formula  symmetry  functional  MLIP-relaxed volume [A^3/atom]  MLIP formation energy (MLIP-relaxed structures) [eV per atom]  ΔE_MLIP vs. competing phases (all phases MLIP-relaxed) [meV per atom]
rhombohedral Ca2Fe3O12Sr3  R3  the learned potential PET-OMATPES, at its own relaxed structure and not DFT's  12.63  -2.339  3